DFT results

PBEsol gives Y4SeS2 (R-3m, no. 166) a formation energy per atom of -1.77 eV/atom.
rev-vdW-DF2 gives GaSi3C3N (Pm) a formation energy per atom of -0.36 eV/atom.
r²SCAN+rVV10 predicts that V3NbTe8 (R-3m, no. 166) has a formation energy per atom of -0.45 eV/atom.
revTPSS gives GeSbTe3 (P21/m, no. 11) (remark: doubtful: it includes the strain energy of another functional's geometry) a formation energy per atom of -0.09 eV/atom.
HSE06 predicts that TlSbO4 (Cmmm, no. 65) (remark: doubtful: it includes the strain energy of another functional's geometry) has a formation energy per atom of -1.07 eV/atom.
AM05 predicts that CsYLuBr7 (Amm2) has a formation energy per atom of -1.86 eV/atom.
optPBE-vdW gives La3SO3 (R-3, no. 148) (remark: doubtful: it includes the strain energy of another functional's geometry) a formation energy per atom of -3.29 eV/atom.
r2SCAN predicts that K2C4N4IBr (C2/m) has a formation energy per atom of -0.02 eV/atom.
HSE06 gives MoTa2HfC4 (C2/m, no. 12) (remark: doubtful: it includes the strain energy of another functional's geometry) a formation energy per atom of -0.61 eV/atom.
HSE06 predicts that Mg2In7 (P-31m) (remark: doubtful: it includes the strain energy of another functional's geometry) has a formation energy per atom of -0.05 eV/atom.
r2SCAN predicts that PbSn3Cu2 (Pn-3m, no. 224) has a formation energy per atom of 0.13 eV/atom.
HSE06 gives CeFe2P2 (I4/mmm) (remark: doubtful: it includes the strain energy of another functional's geometry) a formation energy per atom of -0.61 eV/atom.
LDA gives ZnCd4Te5 (I-4, no. 82) (remark: doubtful: it includes the strain energy of another functional's geometry) a formation energy per atom of -0.37 eV/atom.
PBEsol predicts that SrSO3 (P21/m) has a formation energy per atom of -2.29 eV/atom. As measured, SrSO3 (phase not stated) has a formation enthalpy of -2.44 eV/atom (298 K).
N12 predicts that BiIn2Au2 (Cmc21, no. 36) (remark: doubtful: it includes the strain energy of another functional's geometry) has a formation energy per atom of -0.09 eV/atom.
AM05 gives PtRb4As2 (R-3m, no. 166) (remark: doubtful: it includes the strain energy of another functional's geometry) a formation energy per atom of -0.38 eV/atom.
HSE06 predicts that InSbTe2 (R-3m, no. 166) has a formation energy per atom of -0.19 eV/atom.
PET-OMat-S (machine-learned potential) predicts that Mg2CaS3 (Immm, no. 71) has a formation energy per atom of -1.64 eV/atom.
LDA predicts that Al4GaInSb2As4 (Cm, no. 8) (remark: doubtful: it includes the strain energy of another functional's geometry) has a formation energy per atom of -0.28 eV/atom.
r2SCAN gives CoFe2Hf6N6 (Fmmm, no. 69) a formation energy per atom of -1.57 eV/atom.
PBEsol gives NiPdCo2Ge8 (C2, no. 5) a formation energy per atom of -0.24 eV/atom.
rev-vdW-DF2 predicts that As4S3Te3 (Cm, no. 8) has a formation energy per atom of -0.08 eV/atom.
r2SCAN gives Cu3TmBa2O6 (P4/mmm, no. 123) (remark: doubtful: it includes the strain energy of another functional's geometry) a formation energy per atom of -2.10 eV/atom.
HSE06 gives Ag2LaCa2Ge2 (R-3m, no. 166) (remark: doubtful: it includes the strain energy of another functional's geometry) a formation energy per atom of -0.52 eV/atom.